Computed values

Compound, Space group, Case, Functional, Average nearest-neighbor distance [Å], Film thickness (nucleus to nucleus) [Å], Minimum nearest-neighbour distance [Å]
HfZrTi2N4, P4mm, "(110) surface, 8.8 Å film", r2SCAN, 2.076, 6.839, 1.942
AgCl, R3m, "(11-20) surface, 6.3 Å film", PBEsol, 2.488, 4.798, 2.458